DFT results

With r2SCAN+SOC, we obtain for HfTi$_2$Zn$_3$(1 1 0) in P4/mmm, no. 123 (8.9 Å thick) (remark: doubtful: it includes the strain energy of another functional's geometry) a surface energy γ of 2.01 J/m².

Experimentally, bulk CuAlSe2 (chalcopyrite, I-42d) has a band gap of 2.7 eV (direct). Calculations on CuAlSe$_2$(11$\bar{2}$0) in R3m, no. 160 (9.9 Å thick) with GGA-PBEsol yield a calculated band-gap energy of 0.35 eV.

Calculations on Hf$_2$TiN$_2$(0 0 1) in C2/m, no. 12 (5.6 Å thick) with HSE (remark: doubtful: it includes the strain energy of another functional's geometry) yield a surface energy γ of 2.49 J/m².

With PBEsol+DMFT, we obtain for Ti$_6$Zn$_5$CoN$_2$ in Imma, no. 74 (well-separated dopants) a highest long-lived on-site d-electron moment in the paramagnetic (PM) phase of 0.221 Bohr magnetons and a max. d-shell μ$_{inst}$ of 1.638 Bohr magnetons.

With GGA-PBEsol, we obtain for YFeIrSi2 in I-4m2 a DOS near E$_F$ (about ±0.4 eV) of 0.573 states/eV per atom.

Calculations on Hf5ZrO6 in P-6 with GGA-PBEsol yield a cell volume per atom of 12.3 Å³ per atom.

Calculations on a neutral silicon-on-boron antisite defect (Si$_{\mathrm{B}}$) in T2-Ta$_5$B$_2$Si (32-atom cell, chemical potentials of the pure elements) with PET-MAD-S 1.6 (machine-learned potential) yield a defect formation energy of 0.60 eV.

Calculations on TiSi$_2$C$_3$(0 1 0) in Imm2, no. 44 (9.6 Å thick) with r²SCAN yield an ionization potential of 5.67 eV.

Calculations on SrCa$_5$Zn$_6$ in Cmmm, no. 65 with GGA-PBEsol yield a DOS near E$_F$ (about ±0.4 eV) of 0.663 states/eV per atom.

Calculations on a substitutional mercury impurity at the thallium site (Hg$_{\mathrm{Tl}}$) (site 1 of 2) in ScTl$_2$SbTe$_4$ in P2/m, no. 10 (substituted fraction x = 1/8) with r²SCAN yield a substitutional energy of 0.85 eV.

Calculations on a substitutional zirconium impurity at the hafnium site (Zr$_{\mathrm{Hf}}$) in MgHf$_2$Ni$_9$ in P4/mmm, no. 123 (substituted fraction x = 1/8) with r²SCAN yield a DOS near E$_F$ (about ±0.4 eV) of 0.575 states/eV per atom, a spin polarisation in the vicinity of the Fermi level of -41.56 %, a cell spin magnetic moment of 4.925 Bohr magnetons and a largest single-site spin moment (m$_{max}$) of 0.533 Bohr magnetons.

Calculations on MoPt2-type WPt$_2$ with EAM (force field) yield a cell volume per atom of 16.1 Å³ per atom.